Calculated properties

Calculations on the reaction O-H* + Mo(NtBu)2(NMe2)2 → O-Mo(NtBu)(NHtBu)(NMe2)2* (Mo(NtBu)2(NMe2)2 = bis(tert-butylimido)bis(dimethylamido)molybdenum) on a-HfO₂ (6.7 OH/nm²) (2.39 nm² surface unit cell) with rev-vdW-DF2//r2SCAN+rVV10 (remark: not checked against measurements; one patch of a glass that a learned potential made) yield an energy of the adsorbed products relative to the separated reactants of -1.66 eV.